Computed values

According to HSE06, ordered Si0.5Ge0.25Sn0.25 (#25) has a formation energy of 0.11 eV/atom.

At the MS-B86bl level, Cs3O4F (I4/mmm) shows a formation energy of -1.12 eV/atom.

According to PBEsol, ZrTi2NbN4 (R3m) has a formation energy of -1.72 eV/atom.

At the optB86b-vdW level, AsPTe3 (#8) (remark: doubtful: it includes the strain energy of another functional's geometry) shows a formation energy of 0.07 eV/atom.

At the PBEsol level, ordered Mg0.5Cd0.25Zn0.25Te (#82) shows a formation energy of -0.60 eV/atom.

At the HSE06 level, SrZn2TeO6 (R-3) shows a formation energy of -1.71 eV/atom.

At the PBEsol level, Cu3RbOSe (#156) shows a formation energy of -0.50 eV/atom.

At the LAK level, PbSi4C5 (#160) (remark: doubtful: it includes the strain energy of another functional's geometry) shows a formation energy of 0.27 eV/atom.